Crystal; Case; Functional; Remark; Result
an isolated pair of neutral Ti and Tl atoms; lowest electronic state found; scalar-relativistic r2SCAN; -; "highest occupied orbital energy (0.7 Å apart) -3.42 eV; highest occupied orbital energy (0.8 Å apart) -2.26 eV; highest occupied orbital energy (0.9 Å apart) -3.60 eV; highest occupied orbital energy (1 Å apart) -3.64 eV; highest occupied orbital energy (1.1 Å apart) -3.57 eV; highest occupied orbital energy (1.2 Å apart) -3.95 eV"
hydroxylated alpha-Al2O3 (0001) surface with 15.3 bridging OH groups per square nanometre; reaction O-H* + AlCl3 → O-AlCl2* + HCl (first ligand exchange), 1.37 nm² surface cell; r2SCAN+rVV10; -; "H-Cl distance at the transition state (a bond that the reaction forms) 1.40 Å; Al-O distance at the transition state (a bond that the reaction forms) 1.83 Å; O-H distance at the transition state (a bond that the reaction breaks) 1.50 Å; Al-Cl distance at the transition state (a bond that the reaction breaks) 3.04 Å; lower bound on the transition state's imaginary frequency 121 cm-1"
Si(110):H with one Si–H bond per top-layer atom; reaction Si-H* + PCl3 → Si-Cl* + PHCl2, 1.25 nm² supercell; r2SCAN+rVV10; -; length of the new Si-Cl bond in the product 2.09 Å
amorphous SiO2 surface bearing 4.1 OH groups per nm²; "reaction O-H* + RuCp2 → O-Ru(C5H5)* + CpH (RuCp2 = bis(cyclopentadienyl)ruthenium) at a full inhibitor layer of bis(dimethylamino)dimethylsilane (bound by SiMe2(NMe2)2 + H* → SiC4H12N* + C2H7N; 2.1 per nm²), less one molecule per cell,, at a gas pressure of 10 Pa, in a 1.45 nm² simulation cell"; transition-state theory on rev-vdW-DF2//r2SCAN+rVV10; "not checked against measurements; one patch of a glass that a learned potential made; the reference layer relaxed to a lower form; the slab has a lower form; with estimated vibrations"; "log10 of the net rate per site in s⁻¹, ignoring competing reactions (150 °C) -21.6; log10 of the net rate per site in s⁻¹, ignoring competing reactions (250 °C) -17.6; log10 of the net rate per site in s⁻¹, ignoring competing reactions (350 °C) -14.9"
amidinate-to-amidine conversion on Co(0001) (iPr-amd* + CH3OH* → HiPr-amd* + CH3O*); HiPr-amd: N,N'-diisopropylacetamidine, iPr-amd: N,N'-diisopropylacetamidinate; r2SCAN+rVV10//rev-vdW-DF2; not checked against measurements; reaction energy (each species adsorbed separately) -0.38 eV
reaction Al(CH3CH(CH2)CH3)2(iPr-amd)* → Al(CH3CH(CH2)CH3)(iPr-amd)* + CH3CH(CH2)CH3* on Al-terminated θ-CuAl2(001); iPr-amd: N,N'-diisopropylacetamidinate; rev-vdW-DF2; this method missed its lab check; "activation barrier from the adsorbed reactant 0.90 eV; energy of the transition state relative to the gas-phase reactant -0.22 eV"
freestanding ZrO2 membrane with (011) faces and 8 cation layers, derived from the polar oIII polymorph (Pca2_1); bulk P ∥ c, 1×2 cell, 1 × [OH⁻(ads) on the +P face, H⁺(ads) on the −P face] per 76 Å² cell; r2SCAN+rVV10; "not checked against measurements; sensitive to the arrangement of H"; vacuum level at the polarization's positive face minus that at its negative face -0.10 eV
amorphous InGaZnO4; "In atom (neighbours O at 2.16, 2.18, 2.23 and 2.24 Å; H at 1.85 Å; nearest metal Ga at 3.16 Å; 1.85 Å from the defect) at interstitial H (charge -1; as H on metal; nearest metals In at 1.8 Å, In at 1.9 Å, Ga at 3.1 Å, Ga at 3.2 Å and Zn at 3.4 Å)"; HSE06 ΔSCF on r2SCAN geometries; "not checked against measurements; a learned potential made the glass; usually not the lowest form at this charge; includes a lasting rearrangement of the glass; without the cell's charged background, about 0.2 eV higher per unit of positive charge"; core-level In 3d binding-energy shift (relative to its element's mean in the defect-free film) 0.09 eV